According to RPBE//rev-vdW-DF2, the bond-breaking step HCOOH* → CHOH* + O* on oxygen-precovered molybdenum (110), 6.2 O nm⁻² (periodic surface cell of 1.12 square nanometres) (remark: the barrier may be too high, as the path starts above the reactants' lowest state) has an activation energy of the reverse reaction from the separately adsorbed products of 1.11 eV and a change in apparent activation energy relative to the clean surface, both measured from the gas phase of 0.46 eV.